| crystal | symmetry | system | method | remark | ΔE$_{sub}$ [eV] |
|---|---|---|---|---|---|
| silver cadmium gallium selenide AgCd$_{2}$GaSe$_{4}$ | I$\bar{4}$2m | Ge$_\text{Ga}$ defect, sublattice concentration 1/5 | LDA | doubtful: it includes the strain energy of another functional's geometry | 1.47 |
| C54 RuAl$_{2}$ | - | In$_\text{Ru}$ defect, sublattice concentration 1/8 | PET-OMat-S+D3(BJ) (machine-learned potential) | - | 4.50 |